First-principles data

La2Bi4O9 in P-3c1 was studied in r²SCAN shifted to the HSE06 gap + spin-orbit coupling, where its ordinary-ray index of refraction at a wavelength of 589 nm equals 2.52 and its nc(589 nm) equals 2.44.

BaAu4Sn12 in Im-3 was studied in r2SCAN, where its per-atom electron population of the occupied Sn(5p) states equals 2.7 and its occupied Sn 5p band center relative to the Fermi level equals -2.84 eV.